reaction SiCl* + H* → HCl* + Si* on Co/Si-terminated CoSi(100) precovered with 16.2 Si per nm², 1.17 nm² surface supercell by rev-vdW-DF2 (remark: not checked against measurements; the surface itself rearranges; the layer rearranges into a lower form than its reference; an adsorbed state may be short-lived; the layer is metastable) -> ΔEr (each adsorbed species calculated separately) 1.47 eV
α-cristobalite SiO2(101) with 4.9 Q3 silanols (single Si-OH) per nm², reaction O-SiCl3* + NH3 → O-SiCl2(NH2)* + HCl (co-reactant's ligand exchange; following O-H* + SiCl4 → O-SiCl3* + HCl; the grafted Si is bonded to one O of the surface), surface cell area 1.63 nm² by RPBE//r2SCAN+rVV10 (remark: not checked against measurements) -> reaction energy with both reactants and products at infinite separation 0.12 eV, reaction energy ΔE, separated reactants → separated products, at the most favorable site found 0.06 eV, energy of the adsorbed products relative to the separated reactants, before desorption -0.01 eV, E_des (product) 0.13 eV
*SiI3N(CH3)2 → *N(CH3)2 + *SiI3 on the Si-terminated (10-12) facet of TaSi2 by optB88-vdW//rev-vdW-DF2 (remark: not checked against measurements) -> ΔEr (each adsorbed species calculated separately) -1.25 eV
surface reaction CHCHCHC_ads → CHCHC_ads + CH_ads over Ru(10-11) by RPBE//rev-vdW-DF2 (remark: not checked against measurements) -> ΔEr (each adsorbed species calculated separately) -0.47 eV
reaction HCl* → Cl* + H* on Mo/Si-terminated tetragonal MoSi2(110) by optB88-vdW//rev-vdW-DF2 (remark: not checked against measurements) -> ΔEr (each adsorbed species calculated separately) -1.23 eV
bare copper(111), reaction [C5H7O2]* + AlMe2(OiPr) → Me* + [C5H7O2]AlMe(OiPr)* (AlMe2(OiPr) = isopropoxodimethylaluminium) at a full inhibitor layer of acetylacetone (enol) (bound by Hacac → C5H7O2* + ½ H2; 2.7 per nm²), 1.48 nm² surface unit cell by rev-vdW-DF2//r2SCAN+rVV10 (remark: not checked against measurements; a product has no bond to the surface, and might desorb) -> reaction energy from the separated reactants to the adsorbed products -2.25 eV
the reaction H2O* → OH* + H* on Rh(111) precovered with 11.9 O per nm², 1.01 nm² cell by rev-vdW-DF2 (remark: not checked against measurements) -> ΔEr (each adsorbed species calculated separately) 1.34 eV
otherwise bare Si(001)-2×1 with one Sb atom paired with the first atom in its dimer, reaction H* + H* → H2(g) (recombinative desorption) at neighbouring atoms of two dimers in one row (Si-H and Si-H), surface cell area 2.36 nm² by RPBE//r2SCAN+rVV10 (remark: not checked against measurements; a bare dimer is flat rather than buckled in some state) -> overall reaction energy, products separated 1.72 eV, reaction energy to the adsorbed products, before desorption 1.97 eV, E_des (product) -0.25 eV
CH3CH(CH3)NC(CH3)O(ads) → CH3CH(CH2)NC(CH3)O(ads) + H(ads) on the Co(0001) surface by rev-vdW-DF2 (remark: not checked against measurements) -> ΔEr (each adsorbed species calculated separately) -0.04 eV
fluorinated wurtzite ZnO(10-10), with 11.9 F per nm², ligand transfer F* + Si(CH3)3(NMe2) → NMe2* + SiF(CH3)3, which hands NMe2 to a top Zn atom (originally bonded to 4 F and 1 O), 1.34 nm² cell by r2SCAN+rVV10 (remark: not checked against measurements; its electronic state is in doubt; the path was followed in a higher electronic state; the surface is metastable, as it has a lower form) -> ΔE from separated reactants to adsorbed products, prior to desorption -0.67 eV
the reaction CH3CH* → CH3* + CH* on Si-terminated NbSi2(10-12) by RPBE//rev-vdW-DF2 (remark: not checked against measurements) -> ΔEr (each adsorbed species calculated separately) -0.38 eV
the reaction Co(CH2CHCH)* → Co* + CH2CHCH* on Al/Co-terminated CoAl(110) by RPBE//rev-vdW-DF2 (remark: this method puts whole depositions too far uphill; may include the slab's own magnetism; the program warned about an electronic state) -> ΔEr (each adsorbed species calculated separately) -0.12 eV
dissociation of adsorbed CH3C(CH2)CH2 into CH3C(CH)CH2* and H* on Al-terminated Al3Ta(110) by r2SCAN+rVV10//rev-vdW-DF2 (remark: not checked against measurements) -> ΔEr (each adsorbed species calculated separately) 1.32 eV
the reaction 2 NH* → NH2* + N* on Hf/N-terminated HfN(100) by r2SCAN+rVV10//rev-vdW-DF2 (remark: not checked against measurements; the program warned about an electronic state) -> ΔEr (each adsorbed species calculated separately) 0.36 eV
bare molybdenum(110), reaction Ru(EtCp)2 → Ru(EtCp)* + EtCp* (Ru(EtCp)2 = bis(ethylcyclopentadienyl)ruthenium) at a full inhibitor layer of butanethiol (bound by BuSH → C4H9S* + ½ H2; 5.9 per nm²), less one molecule per cell,, 1.54 nm² surface unit cell by optB88-vdW//r2SCAN+rVV10 (remark: not checked against measurements; a product has no bond to the surface, and might desorb; the inhibitors move aside, over an unknown barrier) -> reaction energy from the separated reactants to the adsorbed products 0.46 eV
the reaction SiFN(CH3)2* → SiN(CH3)2* + F* on Ni-terminated δ-Ni2Si(100) (axes b < a < c) by optB88-vdW//rev-vdW-DF2 (remark: not checked against measurements) -> ΔEr (each adsorbed species calculated separately) 0.84 eV
a-Si3N4 with an areal density of 4.3 per nm² for NH2 and 4.3 per nm² for NH, reaction N-[C4H8O]* + Hf(OtBu)4 → N-Hf(OtBu)3* + [C4H8O]OtBu* (Hf(OtBu)4 = tetrakis(tert-butoxo)hafnium) at a full inhibitor layer of butanal (bound by butanal → C4H8O*; 0.9 per nm²), 1.16 nm² surface unit cell by optB88-vdW//r2SCAN+rVV10 (remark: not checked against measurements; its edge-sharing tetrahedra may be unusually reactive; one patch of a glass that a learned potential made; the slab has a lower form) -> reaction energy from the separated reactants to the adsorbed products -0.34 eV
disordered RuO2 layer on Ru(0001), with 3.8 OH per nm² (a model of ruthenium's native oxide), reaction [C2H3O2]* + Ru(tmm)(CO)3 → [C2H3O2]Ru(tmm)(CO)2* + CO (Ru(tmm)(CO)3 = tricarbonyl(trimethylenemethane)ruthenium) at a full inhibitor layer of acetic acid (bound by AcOH + OH* → C2H3O2* + H2O; 3.8 per nm²), less one molecule per cell,, 1.57 nm² cell by r2SCAN+rVV10 (remark: not checked against measurements; one patch of a glass that a learned potential made; the reference layer relaxed to a lower form) -> reaction energy from the separated reactants to the adsorbed products 0.72 eV, reaction energy to the fully separated products, referenced to the separated reactants 1.00 eV
bare tungsten(110), reaction MoO2Cl2 → MoO2Cl* + Cl* at a full inhibitor layer of bis(dimethylamino)dimethylsilane (bound by SiMe2(NMe2)2 → SiC4H12N* + C2H6N*; 1.3 per nm²), 1.48 nm² surface unit cell by optB88-vdW//r2SCAN+rVV10 (remark: not checked against measurements; other bonds change too) -> reaction energy from the separated reactants to the adsorbed products -3.75 eV
elementary step PF* → F* + P* on the Ru/Si-terminated (110) surface of RuSi in the CsCl structure by r2SCAN+rVV10//rev-vdW-DF2 (remark: not checked against measurements) -> ΔEr (each adsorbed species calculated separately) -0.42 eV
bare TiN(100), reaction [C4H9S]* + WCl5 → Cl* + [C4H9S]WCl4 at a full inhibitor layer of butanethiol (bound by BuSH → C4H9S* + ½ H2; 5.6 per nm²), 1.78 nm² cell by r2SCAN+rVV10 (remark: not checked against measurements; other bonds change too; the reference layer relaxed to a lower form) -> reaction energy to the fully separated products, referenced to the separated reactants 0.66 eV
CH3NCH2CHN(CH2)CH3(ads) → CH3NCH2CH(ads) + CH3NCH2(ads) on mixed-terminated (Ni/Si) NiSi(111) by rev-vdW-DF2 (remark: not checked against measurements) -> ΔEr (each adsorbed species calculated separately) -1.42 eV
BPSG (Si28B6P4O75 model, Si:B:P = 14:3:2), reaction B-O + H2 → B-H + H-O of one molecule with one B-O bond, single representative site, bond length 1.35 Å, bond angle 142° at the leaving O, nearest neighbors 3 O for the attacked B and 1 B and 1 Si for the leaving O by rev-vdW-DF2 on r2SCAN+rVV10 geometries (remark: the same calculation in r2SCAN+rVV10 missed its lab check on reaction energies; the glass is a bond-switching model) -> ΔEr with respect to the isolated gas molecule and the empty glass host (exothermic if < 0) 0.90 eV
Si(100)-(2×1), with one NH2 and one H on each dimer, and every NH2 on the same side of the row, reaction Si-H* + SiMe3(NMe2) → Si-NMe2* + SiHMe3 (SiMe3(NMe2) = (dimethylamino)trimethylsilane), 1.18 nm² cell by rev-vdW-DF2//r2SCAN+rVV10 (remark: not checked against measurements) -> reaction energy from the separated reactants to the adsorbed products -0.25 eV, reaction energy to the fully separated products, referenced to the separated reactants 0.03 eV, byproduct desorption energy, E_des 0.28 eV